| Compound | System | Theory | Remark | Quadrupole coupling C_Q of ¹⁷O [MHz] | Field-gradient asymmetry η |
|---|---|---|---|---|---|
| amorphous InGaZnO4 | O atom (neighbours Ga at 1.90 Å (which has 3 O), In at 2.12 Å (5 O), In at 2.12 Å (5 O); 3.16 Å from the defect) at an O vacancy holding one H (charge -1; as H on metal; the missing O was bonded to 2 In and 1 Ga; nearest metals In at 1.9 Å, In at 2.5 Å, Ga at 3.1 Å, Ga at 3.7 Å and Ga at 3.8 Å) | LAK on r2SCAN geometries | such values missed their lab check; a learned potential made the glass; it may ionize in a larger cell; metals trap two of the electrons, and in HSE06 such forms are almost never as stable as charge +1 | 4.31 | 0.65 |